Computed values

Q: What does r2SCAN+rVV10 give for the (201) Ca3YSe4 surface [Cmmm, orthorhombic] (outermost layer Ca3YSe4, subsurface Ca3YSe4)?
A: The surface energy is 0.62 J/m2.

Q: What does r2SCAN+rVV10 give for the (10-11) CsTbS2 surface [R-3m, rhombohedral] (outermost layer half a layer of Cs, subsurface S)?
A: The surface energy is 0.62 J/m2.

Task: estimate the r2SCAN+rVV10 result for the (001) surface of C8H16FeN4Na2O4S2 [P21/c] (ending in 2 H (out of CH2) over C (out of CH2), H, H, HN, H, H, CO, C, S, HO, N, C, Na2Fe, C, N, HO, S, C, CO, H, H, HN, H, H, CH2, CH2 and H).
Answer: surface energy 0.21 J/m2

Q: What does r²SCAN give for the (001) CaSe2O5 surface [Pbca, orthorhombic] (outermost layer O, subsurface O)?
A: The surface energy is 0.38 J/m2.